First-principles data

With r2SCAN+rVV10, we obtain for the etch step *RuCl2 + *Cl → RuCl3(g) (the Ru is an adatom, and takes Cl from the terrace) on Ru(0001) with 1.0×10¹⁴ Cl/cm² on its terrace (1.01 nm² cell) (remark: not checked against measurements) a reaction energy (to the adsorbed product in its lowest form found) of 1.10 eV.

Calculations on the reaction O-H* + ZrCp(NMe2)3 → O-Zr(C5H5)(NMe2)2* + HNMe2 (with further changes of bonds; ZrCp(NMe2)3 = (cyclopentadienyl)tris(dimethylamido)zirconium) on amorphous SiO2 with 4.1 OH per nm² (1.45 nm² cell) with r2SCAN+rVV10 (remark: not checked against measurements; one patch of a glass that a learned potential made; other bonds change too; the slab has a lower form) yield a reaction energy (from the separated reactants to the separated products) of -2.15 eV.

Calculations on the reaction Ir(CH2CHCHCH2)(Cp)* → Ir(cyclo[CCHCHCHCH])(CH2CHCHCH2)* + H* on Ir(211) with rev-vdW-DF2 (remark: this method puts whole depositions too far uphill) yield a reaction energy (each species adsorbed separately) of -1.86 eV.

Calculations on the reaction CHCHO* → C2H2* + O* on Mo(321) with optB88-vdW//rev-vdW-DF2 (remark: not checked against measurements) yield a reaction energy (each species adsorbed separately) of -1.78 eV.